Computed values

HSE06+D3(BJ) predicts that monoclinic C4H9NO4Se (Pc) (+1.6% isotropic strain within the (001) plane) has a calculated band gap of 5.11 eV. HISS predicts that rhombohedral Pd3Cu2 (R-3m) has a calculated band gap of 0.00 eV. HSE06 predicts that Sc5RhPt4 (P4/mmm) has a calculated band gap of 0.00 eV. DD-r2SCANH predicts that orthorhombic carbon diselenide (Pbcn) has a calculated band gap of 4.28 eV.